Calculated properties

* α-cristobalite SiO<sub>2</sub>(101) terminated by 4.9 non-geminal single silanol groups per nm², reaction O-W(NtBu)2(NMe2)* + OH → O-W(NtBu)2(OH)* + NMe2 (ligand's substitution by a radical; following O-H* + W(NtBu)2(NMe2)2 → O-W(NtBu)2(NMe2)* + HNMe2; the grafted W is bonded to one O of the surface), in-plane supercell area 1.63 nm²: ωB97M-V//r²SCAN+rVV10 (remark: not checked against measurements) reaction energy (from the separated reactants to the separated products) -0.94 eV, reaction energy (from the separated reactants to the separated products, at the best site found) -1.04 eV, reaction energy (from the separated reactants to the adsorbed products, before desorption) -1.60 eV, desorption energy of the gaseous product 0.66 eV
* hydrogenated amorphous silicon carbonitride (a-SiCN:H, 21 at.% H, Si<sub>46</sub>N<sub>32</sub>C<sub>26</sub>H<sub>28</sub> cell), reaction Si-C + HCl → Si-Cl + H-C of one molecule with one Si-C bond, lowest identified by screening such bonds: PBE0-D3(BJ) on r²SCAN+rVV10 geometries (remark: the same calculation in r2SCAN+rVV10 missed its lab check on reaction energies; the glass is a bond-switching model; this glass's gap and easiest reactions may be those of defects; may be too high, as the bonds picked for it gave no value) reaction energy (from the free gas and the empty glass, negative if favourable) -1.50 eV
* SiH<sub>4</sub>* + Br* → SiH<sub>3</sub>* + HBr* at the Si-terminated (10-12) facet of TaSi<sub>2</sub> with 7.9 Br per nm² already preadsorbed, slab cell with a surface area of 1.53 nm²: r²SCAN+rVV10//rev-vdW-DF2 (remark: not checked against measurements; the surface itself rearranges; it may split as it lands; the layer rearranges into a higher form than its reference, and a lower one may exist; an adsorbed state may be short-lived; the layer has a lower arrangement that the search missed; may include a further rebuilding of the surface) reaction energy (each species adsorbed separately) 0.61 eV
* 4H-SiC(0001), with one H on each top Si atom, etch step (*C)3Si• + Cl2(g) → (*C)3SiCl + Cl(g) (the dangling bond taking Cl from Cl2), 0.98 nm² cell: r²SCAN+rVV10 (remark: not checked against measurements; on the hexagonally stacked one of this polytype's two terraces; without the halogen atom's spin-orbit coupling) reaction energy (from the separated reactants to the separated products) -2.28 eV, reaction energy (from the separated reactants to the adsorbed products, before desorption) -2.55 eV
* MgF<sub>2</sub>(110) facet, ligand transfer F* + BCl3 → Cl* + BFCl2, which hands Cl to a top Mg atom (originally bonded to 5 F), 1.58 nm² slab cell: ωB97M-V//r²SCAN+rVV10 (remark: not checked against measurements; the ligand ends on another atom) reaction energy (from the most strongly bound state found to the separated products) 0.95 eV
* reaction SiH3CH3* → CH3* + SiH3* on Si-terminated PtSi(011) (axes b < a < c) precovered with 3.8 CH2CHCH2 per nm², slab cell with a surface area of 1.58 nm²: RPBE//rev-vdW-DF2 (remark: not checked against measurements) reaction energy (each species adsorbed separately) -0.60 eV
* MoP(PF<sub>3</sub>)<sub>3</sub>(ad) → Mo(PF<sub>3</sub>)<sub>3</sub>(ad) + P(ad) on β-Mo<sub>2</sub>N(001) (Mo/N-terminated): r²SCAN+rVV10//rev-vdW-DF2 (remark: this method puts whole depositions too far uphill) reaction energy (each species adsorbed separately) 0.11 eV
* decomposition of adsorbed Ta(NH)I<sub>3</sub> to adsorbed TaNI<sub>3</sub> and adsorbed H on the nitrogen-terminated (10-11) face of ε-TaN: rev-vdW-DF2 (remark: this method puts whole depositions too far uphill; a pose with a barely broken bond is lower) reaction energy (each species adsorbed separately) -1.97 eV